DFT results

* SrRhPb3 [I4mm]: DFT-r2SCAN energy of formation -0.40 eV/atom
* tetragonal LiLaSbAs [P4/nmm]: r2SCAN+rVV10 energy of formation -1.17 eV/atom